Computed values

Task: estimate the RPBE result for a platinum adatom on vanadium (110) (remark: the same calculation in r2SCAN+rVV10 missed its lab check on barriers; the slab's magnetism may be an artefact).
Answer: ΔE_hop, easy direction 0.433 eV

Task: estimate the r2SCAN result for an extra Cl atom in amorphous Al60Ti40 (in one cell, at the highest saddle of the easiest endless path, with nearby atoms Ti 2.26, Al 2.29, Ti 2.33, Ti 2.34 Å away) (remark: a learned potential made the glass).
Answer: q_Bader(Cl) -1.17 e, approximate partial volume of Cl 24.4 Å^3, change in supercell magnetic moment upon Cl insertion 0.14 μB and largest displacement magnitude among host atoms (on Al) 0.87 Å

Task: estimate the PBEsol result for the band of the bend of CH bonded to two C (mixed with the skeletal bend at C bonded to two C and Si; the 8th highest in wavenumber of 9 such; one mode per cell) at the reacting site after the step O-H* + SiPh(OMe)3 → O-SiPh(OMe)2* + MeOH on hydroxylated (0001) surface of α-Al2O3 at a bridging OH coverage of 15.3 nm⁻² (1.4 nm² cell) (remark: such values missed their lab check in r2SCAN+rVV10; the product may have lower forms).
Answer: harmonic frequency 736 1/cm

Q: What does optB88-vdW//rev-vdW-DF2 give for the reaction H2* → 2 H* on Si-terminated PtSi(011) (axes b < a < c) precovered with 11.4 F per nm² (1.58 nm² cell) (remark: the same calculation in rev-vdW-DF2 missed its lab check on clean surfaces' barriers; the layer has a lower arrangement that the search missed; the surface itself rearranges; counts from the reactant's rearranged layer; the search may have missed a lower arrangement of the layer; may include a further rebuilding of the surface; the layer is metastable; the clean surface was searched harder than the layer)?
A: The ΔE_a,app (covered − clean), with gas-phase reference states is 1.04 eV.

Task: estimate the PBEsol ΔSCF on r2SCAN+rVV10 geometries result for a surface Ga atom (bonded to 3 O, and to N of the adsorbate; 0.1 Å below the adsorbate-free surface's top heavy atom; one of 2 alike) beside intact adsorbed SiMe2(NMe2)2 on bare β-Ga2O3(010) (coverage 0.73 per nm²) (remark: its lab check passed, but had no case like this; the surface is metastable, as it has a lower form; its calibration, in a metal, may not carry over; at best metastable, as a reacted form is lower).
Answer: E_B(Ga 2p3/2) (adsorbate-free surface E_vac = 0, calibrated to one experimental line) 1122.94 eV

Task: estimate the r2SCAN+rVV10 result for a Si dangling bond (backed by three Si, a centre of the Pb family) near the interface of SiO2/Si0.75Ge0.25(110) strained to Si (0.7 Å into the Si0.75Ge0.25 from interface 2, total charge 0, reaction: Si-H + H′2 → Si-H′ + HH′) (remark: one path at one site in one model; the same calculation in HSE06 missed its lab check).
Answer: activation energy of the forward reaction 2.39 eV, E_TS − E_FS 2.39 eV and ΔE_rxn 0.00 eV

Task: estimate the r2SCAN result for an O atom (bonded to 2 In and 1 Ga; 3.76 Å from the defect) at interstitial H (charge +1; as a hydroxyl; nearest metals In at 2.5 Å, In at 2.5 Å, In at 2.6 Å, In at 3.1 Å and Ga at 3.3 Å) in amorphous mixed oxide of indium, gallium and zinc in the atomic proportions 3:2:1 (remark: such values missed their lab check; a learned potential made the glass).
Answer: ¹⁷O C_Q 4.43 MHz and electric field gradient asymmetry parameter 0.31

Q: What does rev-vdW-DF2 give for the reaction MoOCl4(g) + 4/7 (CH3)2NNH2(g) → Mo(s) + 4/7 HCN(g) + 4/7 CO(g) + 2/7 N2(g) + 3/14 O2(g) + 4 HCl(g) (remark: this method missed its lab check, putting depositions too far uphill)?
A: The reaction energy (electronic) is 3.79 eV, the Gibbs free energy change at 200 °C for gaseous reactants and products each at 1 bar is 0.55 eV, the Gibbs free energy change at 300 °C for gaseous reactants and products each at 1 bar is -0.02 eV and the Gibbs free energy change at 400 °C for gaseous reactants and products each at 1 bar is -0.59 eV.

Q: What does RPBE on r2SCAN geometries give for Ir migration by the vacancy mechanism in HfN (Fm-3m) (on Hf's site, paired with a vacancy of Hf) (remark: not checked against measurements; activation energies built on it missed their lab check)?
A: The migration barrier in all three dimensions is 2.57 eV and the E_saddle,max (solute hops) − E_min (solute–vacancy pair) is 0.63 eV.

Q: What does r2SCAN give for the vacancy–H complex (V(O)–H(i)) in ordered Hf0.5Zr0.5O2 (Pc) (on the O site with 2 Hf + 1 Zr neighbours at a mean 2.11 Å, net spin 0 μB at charge +3 and 1 μB at charge +2) (remark: one charge is never the lowest (negative U); the pair isn't bound at some charges; this method missed its lab check)?
A: The charge-state transition level (+3/+2) referenced to the VBM is 2.92 eV and the charge-state transition level (+3/+2) under the CBM is 1.55 eV.

Q: What does PBEsol on r2SCAN+rVV10 geometries give for SrTiO3 (perovskite, 8 f.u. cell, 6 Pb in place of Sr) (one quasi-random cell, stress-free, space group P4mm, pseudocubic axes a ≤ b ≤ c) (remark: not checked against measurements)?
A: The average lead Born charge along a is 3.66 e, the mean Born charge of lead in the b direction is 3.66 e, the Born effective charge along c averaged over all Pb ions is 3.56 e, the average strontium Born charge along a is 2.76 e, the mean Born charge of strontium in the b direction is 2.76 e and the Born effective charge along c averaged over all Sr ions is 2.61 e.

Task: estimate the PBEsol ΔSCF on r2SCAN+rVV10 geometries result for a C atom (in C2H3O; bonded to O and C, and to 3 Ta of the surface) of reacted acetic acid (split into C2H3O (on Ta), O (on Ta) and H (on Ta)) on bare θ-TaN(0001), ending in Ta (coverage 1.12 per nm²) (remark: not checked against measurements; the surface is metastable, as it has a lower form; other products may be lower).
Answer: E_B(C 1s) + Φ(adsorbate-free surface) − E_B(C 1s, C bonded to 2 O and C in AcOH gas) -4.84 eV

Task: estimate the r2SCAN result for interstitial H near the interface of SiO2 on 4H-SiC(1-100) (1.7 Å into the amorphous SiO2 from interface 1, bonded to 1 O at charge +1, bonded to 1 O at charge -1) (remark: one site in one model; shallow levels aren't counted; its rebonding leaves an atom further out short of a bond; involves a charge that breaks a bond of the interface's own; the H stays a proton, with its electrons on the stack's own atoms).
Answer: equilibrium charge state for E_F = E_VBM of 4H-SiC 1 e and stable charge state for E_F at the 4H-SiC conduction band minimum -1 e

Task: estimate the r2SCAN result for a single He atom inserted into amorphous MoN (mean over cells, without zero-point energy) (remark: not checked against measurements; a learned potential made the glass).
Answer: dissolution energy at the most stable site per atom, from He gas 0.95 eV

Q: What does r2SCAN with semicore states give for an In atom (bonded to 5 O at 2.05 to 2.18 Å) in indium gallium oxide (amorphous, 3 In per 1 Ga) (defect-free, quenched sample 5) (remark: such values missed their lab check, which had only other elements; a learned potential made the glass; the sign means little, as η is near 1)?
A: The ¹¹⁵In NMR quadrupolar coupling parameter C_Q is 130 MHz.

Q: What does r2SCAN-D4//ωB97X-D3(BJ) give for the gas-phase dissociative ionization e⁻ + Si(NMe2)3(OEt) → Si(NMe2)2(OEt) + NMe2⁺ (rearranged) + 2 e⁻ (remark: not checked against measurements)?
A: The 0 K thermochemical limit for the reaction is 9.87 eV.

Task: estimate the DD-PBE0 result for the N dopant at the O site of amorphous In-Zn-O with cation ratio In:Zn = 1:2 (at an O site originally bonded to Zn at 2.00 Å, In at 2.08 Å, Zn at 2.09 Å, In at 2.09 Å) (remark: a learned potential made the glass; not checked against measurements, and a related check on crystals missed; a single hole may be bound too weakly; one site in one model; may include the glass's own relaxation; includes a lasting rearrangement of the glass).
Answer: charge-state transition level (+1/0) under the CBM -0.02 eV and charge-state transition level (+1/0) referenced to the VBM 2.80 eV

Q: What does r2SCAN give for interstitial O paired with Co substituting for Cu in Cu (Fm-3m) (108-site supercell, 1.91 Å apart, sharing 4 host neighbours, O beside 5 Cu) (remark: a lower filling of the d orbitals may be missing)?
A: The local magnetic moment on Co is 1.80 μB and the local magnetic moment on O is 0.03 μB.

Q: What does DD-PBE0 on HSE06 geometries give for a S-for-O substitution in MgO (magnesium oxide) (Fm-3m) (charge +1, spin 1/2, about D2h symmetry)?
A: The sum of Mg atomic spin populations is 0.03 electrons, the sum of O atomic spin populations is 0.44 electrons and the sum of S atomic spin populations is 0.53 electrons.

Task: estimate the LAK on r2SCAN geometries result for an H atom (neighbours In at 1.87 Å (which has 5 O), In at 1.99 Å (5 O); nearest O at 2.45 and 2.66 Å) at an O vacancy holding one H (charge +1; as H on metal; the missing O was bonded to 4 In; nearest metals In at 1.9 Å, In at 2.1 Å, In at 2.4 Å, In at 2.6 Å and In at 3.3 Å) in indium zinc oxide (amorphous, 2 In per 1 Zn) (remark: such values missed their lab check, which had only other elements; a learned potential made the glass).
Answer: ²H quadrupole coupling constant C_Q 0.060 MHz and electric field gradient asymmetry parameter 0.13

Q: What does r2SCAN-D4//ωB97X-D3(BJ) give for the reactant complex of the gas-phase abstraction Rh(cod)Cp + F → Rh(cyclo[CH2CH2CHCHCH2CHCHCH])Cp + HF (doublet; cod: 1,5-cyclooctadiene) (remark: not checked against measurements)?
A: The relative enthalpy at 298 K (vs. separated reactants) is -218.6 kJ/mol.

Q: What does ωB97X-D3(BJ) give for gaseous Co(iPr-amd)2⁺ (triplet, cation of: bis(N,N'-diisopropylacetamidinato)cobalt)?
A: The shortest centre–ligand Co–N bond distance is 1.887 Å, the longest Co–N distance from the central atom to a ligand is 1.899 Å, the smallest angle between two Co–N bonds at the same Co atom is 70 ° and the maximum N–Co–N valence angle is 169 °.

Task: estimate the r2SCAN ΔSCF result for an O atom (neighbours In at 2.04 Å (which has 5 O), In at 2.12 Å (5 O), In at 2.27 Å (6 O); 3.03 Å from the defect) at an O vacancy (charge +2; the missing O was bonded to 4 In; nearest metals In at 2.6 Å, In at 2.7 Å, In at 2.7 Å, In at 2.8 Å and Zn at 3.4 Å) in indium zinc oxide (amorphous, 1 In per 1 Zn) (remark: not checked against measurements; a learned potential made the glass; includes a lasting rearrangement of the glass; without the cell's charged background, about 0.2 eV higher per unit of positive charge).
Answer: oxygen 1s core-level binding energy minus its mean value in the film without defects 0.23 eV

Q: What does LAK on r2SCAN geometries give for an O atom (bonded to 2 In and 2 Ga; 2.86 Å from the defect) at interstitial H (charge -1; as H on metal; nearest metals In at 1.8 Å, In at 2.1 Å, Ga at 2.7 Å, In at 3.2 Å and Ga at 3.4 Å) in indium gallium oxide (amorphous, 1 In per 1 Ga) (remark: such values missed their lab check; a learned potential made the glass; usually not the lowest form at this charge; includes a lasting rearrangement of the glass; the sign means little, as η is near 1)?
A: The ¹⁷O C_Q is 1.94 MHz.

Q: What does optB88-vdW//rev-vdW-DF2 give for adsorbed SiH2Br2 on Si-terminated Mo5Si3(110) (remark: the same calculation in rev-vdW-DF2 missed its lab check)?
A: The adsorption energy (negative values indicate binding) is -1.38 eV and the E_form (ref. HBr(g), SiH4(g), H2(g)) is -2.95 eV.

Task: estimate the PBEsol result for randomly distributed Br_Ir substitutional defects in Ir (Fm-3m) (5.8 per 100 lattice sites).
Answer: rms displacement u_rms of atoms from their lattice sites 0.10 Å and ε₁,max over all cells, relative to the perfect crystal at equal volume, ±2 points 0.1 %

Q: What does r2SCAN give for α-Ga2O3 (R-3c) with 1.56 % of the Ga atoms substituted by Zr, i.e. 6.5×10²⁰ Zr per cm³ (periodic array of neutral dopants, at the undoped r2SCAN lattice, no spin-orbit coupling) (remark: not checked against measurements)?
A: The Fermi energy E_F above the conduction-band minimum (CBM) is 0.867 eV.

Q: What does HSE06 ΔSCF on r2SCAN+rVV10 geometries give for an O atom (in C6H13O3V; bonded to C and V; accepting an H bond from O) of the adsorbed product of the step O-VO(OiPr)2* + H → O-VO(OiPr)(OCMe2)* + H2 (earlier: VO(OiPr)3 binds at O-H and loses OiPr as iPrOH) on α-cristobalite SiO2(101) with 4.9 Q³ silanols/nm² (coverage 0.61 per nm²) (remark: its lab check passed, but had no case like this; the product may have lower forms)?
A: The E_B(O 1s) (adsorbate-free surface E_vac = 0, calibrated to one experimental line) is 536.21 eV and the ΔBE(O 1s) vs. the substrate peak is -1.74 eV.

Task: estimate the transition-state theory on r2SCAN+rVV10 result for the ligand transfer F* + SiHCl(CH3)2 → Cl* + SiHF(CH3)2, which hands Cl to a top Y atom (originally bonded to 3 O and 3 F) on fluorinated bixbyite Y2O3(111) with 3.1 F/nm² (1.94 nm² cell) (remark: this method missed its lab check on barriers; the reagent may bind far more strongly at the surface's O).
Answer: common logarithm of the elementary-step rate constant in s⁻¹ at 150 °C, referenced to the adsorbed state 0.0, common logarithm of the elementary-step rate constant in s⁻¹ at 250 °C, referenced to the adsorbed state 2.3 and common logarithm of the elementary-step rate constant in s⁻¹ at 350 °C, referenced to the adsorbed state 3.9

Q: What does CCSD(T)//ωB97X-D3(BJ) give for the gas-phase dissociation BF3(thf) → BF2(thf) + F (thf: tetrahydrofuran) (remark: not checked against measurements)?
A: The bond dissociation energy (BDE) at 0 K is 7.49 eV.

Task: estimate the PBEsol on r2SCAN geometries result for an extra Na atom in amorphous Ni60Nb40 (relaxed from the largest voids, mean over sites) (remark: the same calculation in r2SCAN missed its lab check; a learned potential made the glass; single hops understate the barrier to diffusion).
Answer: minimum single-hop barrier 2.12 eV

Q: What does HSE06 (partly with r2SCAN force constants) + T-matrix give for substitutional Ge in C (Fd-3m) (neutral) (remark: not checked against measurements)?
A: The lowest-lying phonon scattering resonance frequency, phase-shift derived, sharp or broad is 8.9 THz.